derived from HSE06, and from the study of self-trapping (r2SCAN, with the carrier's self-interaction removed), with any spin-orbit correction run on trigonal InNa3Cl6 finished: calculated band gap, with any spin-orbit shift, less the depth of the self-trapped hole's level = 2.15 eV
r2SCAN+rVV10 run on MoIn24As7Te24 (Cm) finished: density = 5.79 g/cm³, energy above competing phases = 79 meV/atom, cohesive energy = 3.03 eV/atom
r2SCAN+rVV10 run on Ba3Si4P6 (P2_1/m) finished: magnetic moment = 0.00 μB per atom
r2SCAN+rVV10 run on Sn3CdCu2S8 (P4_332) finished: volume = 20.5 Å³ per atom